DFT results

The (112̄0) face of alpha-lithium gallate (slab thickness = 4.4 Å) was studied in DFT (PBEsol), where its valence band maximum below the vacuum level equals 5.51 eV. Within WC, the (110) face of B2 nickel monoaluminide (slab thickness = 4.0 Å) (remark: doubtful: it includes the strain energy of another functional's geometry) is found to have a surface energy γ of 1.83 J/m2. The (101̄0) face of WZ gallium arsenide (slab thickness = 13.7 Å) was studied in revPBE+D3(BJ), where its electron affinity (EA) equals 3.72 eV. When GaAs (F-43m) is measured, the electron affinity is 4.07 eV (p-type). The (100) face of orthorhombic Co1 Cu1 Si2 (Pmn2₁, #31) (slab thickness = 3.4 Å) was studied in DFT (LDA), where its work function φ equals 4.85 eV. The (101̄1) face of hcp rhodium metal (slab thickness = 8.2 Å) was studied in DFT (PBEsol), where its density of states within about 0.2 eV of the Fermi energy equals 1.742 states/eV per atom. The (110) face of tetragonal Cl1 Cs1 I1 Tl1 (P4mm, #99) (slab thickness = 17.1 Å) was studied in DFT (PBEsol), where its electron affinity (EA) equals 2.22 eV. Within DFT (PBE), a neutral Mg vacancy (site 3 of 3) in Mg3Zn5O8 (Pm) (32-atom cell) is found to have a theoretical largest energy gap near the Fermi level of 1.472 eV and a theoretical HOMO-LUMO energy gap ΔE_HL of 0.000 eV. A neutral S antisite on the Se site (S_Se) in tetragonal Lu1 Na1 S1 Se1 (I4₁md, #109) (supercell size: 32 atoms) was studied in PBE+D3, where its theoretical largest energy gap near the Fermi level equals 2.032 eV and its theoretical HOMO-LUMO energy gap ΔE_HL equals 2.032 eV. A neutral H interstitial in Hf3ZrO8 (I-42m) (24-atom cell, from the pure elements) was studied in MACE-MPA-0 (machine-learned potential), where its ΔE_f equals 0.66 eV. Within PET-OMat-S (machine-learned potential), a neutral vacancy on the Ti sublattice (V_Ti) (site 2 of 2) in orthorhombic ordered Hf₀.₂₅Ti₀.₇₅Si₂ (Amm2, #38) (relative to the pure elements, supercell of 36 atoms) is found to have a ΔE_f of 3.10 eV. L12 LaPd3 (Pm-3m) was studied in rev-vdW-DF2, where its average band velocity magnitude at E_F equals 7.573 10⁵ m/s. The (110) face of tetragonal ordered Sc₀.₅In₀.₅N (P4/mmm, #123) (slab thickness = 6.8 Å) was studied in DFT (PBEsol), where its surface energy γ equals 1.06 J/m2.